Calculated properties

crystal & space group & case & functional & remark & result \\
\hline
Ni5AgIn9 & P31m & (0001) plane strained biaxially by +2% & r²SCAN & - & strain perpendicular to the (0001) plane -1.276 % \\
Zn6S2Te3Se & P1 & - & PBEsol & - & reciprocal of the direction-averaged inverse hole effective mass 0.254 m0 \\
Mg6NiGa2 & P-62m & - & HSE06 & doubtful & N(E) within ~0.2 eV of EF 0.306 states/eV per atom \\
ordered In0.2Al0.8As0.2Sb0.8 & I-4 & P = 1 GPa & PBEsol & doubtful & me* 0.35 m0 \\
Ag2CdSiS2Se2 & C2 & - & HSE06 & - & minimum first-shell distance around Cd 2.592 Å; longest Cd–X distance (X = first-shell neighbor) 2.673 Å \\
HfPt2S6 & C2/m & - & r2SCAN+D3(BJ) & - & volume per atom 20.7 A^3/atom \\
β-PbO2 & P42/mnm & +3% biaxial strain in (001), no Poisson relaxation & SCAN+rVV10 & - & energy relative to the unstrained structure 17.28 meV per atom; mean in-plane normal stress in the tension-positive convention 6.887 GPa \\
half-Heusler MgCuSb & - & (001) plane strained biaxially by -1.5% & PET-OMat-S (machine-learned potential) & without LO-TO splitting & top zone-centre optical mode 218 1/cm \\
Sr2Bi2O2Se3 & C2/m & +3% biaxial strain in (001), no Poisson relaxation & HSE06 & - & calculated Eg 1.72 eV \\
WTiSi3C5 & P3m1 & - & RPA@r2SCAN & - & formation energy per atom 0.05 eV/atom \\
NaCaSb & F-43m & - & HSE06 & - & calculated Eg 2.20 eV \\
Ag2Te2Se & C2/m & - & BEEF-vdW & - & calculated Eg 0.00 eV \\
Sn6AlGa2N3 & C2/m & - & PBEsol & - & bulk modulus K 66 GPa \\
Ca6Bi2O & Fm-3m & - & r²SCAN & - & calculated Eg 0.00 eV \\
CsSrBi & P4/nmm & P = 3 GPa & LDA & - & calculated minimum direct band gap 1.104 eV \\
MnBr2 & C2/m & - & HSE06+D3(BJ) & - & net magnetization 0.00 μB per atom \\